Compound; Symmetry; System; expt.; Functional; Remark; Result
AlGeSbO6; P42nm, tetragonal; -; -; DD-r²SCANH with spin-orbit coupling; -; theoretical energy gap 5.30 eV
BaNi5Ga3(0001) surface; P-6m2, hexagonal; non-spin-polarized; -; r2SCAN meta-GGA; -; E_surf 0.85 J/m²
MnAs; P63/mmc, hexagonal; -; MnAs (NiAs type, P63/mmc): saturation moment per atom 1.7 μB; r2SCAN meta-GGA; -; net magnetic moment μ 1.98 μB per atom
ordered W0.5Mo0.5O3; P21/c, monoclinic; face: (0 3 2); -; r²SCAN+U; with most of the surface rearranged; "surface area fraction of the dominant form on the equilibrium crystal shape 34 %; equilibrium crystal shape (ECS) flatness 1.35; elongation of the crystal's equilibrium form 1.5"
Lu2Hf3N6; C2/m, monoclinic; -; -; r2SCAN meta-GGA; -; formation enthalpy -1.92 eV/atom
PtAuSe4; P2/m, monoclinic; -; -; r²SCAN+D4; -; cell volume per atom 21.7 Å^3/atom
BiAl(BO3)2; R-3; -; -; r²SCAN+rVV10; -; cell volume per atom 10.1 Å^3/atom
Cu3POSe3; Cm; -; -; r2SCAN meta-GGA; -; ε_elec from r2SCAN 9.00
Be2ZnH6; Ibam, orthorhombic; -; -; HSE06 hybrid DFT; -; net magnetic moment μ 0.00 μB per atom
Lu15TaW7TcO48; P1, triclinic; -; -; r2SCAN meta-GGA; -; formation enthalpy -3.22 eV/atom
Ca2Cu2Ga(100) surface; Immm, orthorhombic; -; -; DFT (PBEsol); -; E_surf 0.76 J/m²
SrSO4; P21/c; -; SrSO4 (celestite, Pnma): shear modulus 21.5 GPa (single crystal, 298 K, isotropic average); r2SCAN meta-GGA; -; "shear modulus μ 33 GPa; Young's modulus E 86 GPa"
Pd2Cu3Hg2(010) surface; Cmcm, orthorhombic; -; -; RPBE; -; "ΔE_O (RPBE) 2.44 eV; ΔE_ads(OOH) at the RPBE level 4.10 eV; DFT-RPBE adsorption energy of atomic oxygen minus that of OOH -1.66 eV"
ZnSiSe2; Pnma; -; -; r²SCAN+rVV10; -; cell volume per atom 23.4 Å^3/atom
KBaBi(BO3)2; C2/m, monoclinic; -; -; r²SCAN+rVV10; -; net magnetic moment μ 0.00 μB per atom
CaAu3Al7(10-10) surface; R-3c, rhombohedral; -; -; r2SCAN meta-GGA; -; WF 3.99 eV
RbBa4Nb13O22; I4mm, tetragonal; -; -; r2SCAN meta-GGA; -; "area-averaged γ of the equilibrium crystal shape (ECS) 0.65 J/m²; equilibrium crystal shape (ECS) flatness 3.91; nanoparticle formation energy (size 5 nm) -2.586 eV/atom"
anti-Ruddlesden-Popper Sr4P2O; I4/mmm; -; -; r2SCAN meta-GGA; -; formation enthalpy -1.78 eV/atom
Hg8Cd7PdO16; P21/c; -; -; HSE06 hybrid DFT; -; cell volume per atom 16.5 Å^3/atom
SrNb2Se4; Pbcm, orthorhombic; -; -; r²SCAN+rVV10; -; formation enthalpy -1.41 eV/atom
CaAl3; R-3m, rhombohedral; -; -; r2SCAN meta-GGA; -; cell volume per atom 20.3 Å^3/atom
Pd5Pb; P-3m1, trigonal; -; -; r2SCAN meta-GGA; -; incompressibility 158 GPa
Ag2MgSeI2; Cmc21; -; -; r2SCAN meta-GGA; -; cell volume per atom 32.4 Å^3/atom
SrPd5P3; Cmcm, orthorhombic; -; -; r2SCAN meta-GGA; -; net magnetic moment μ 0.00 μB per atom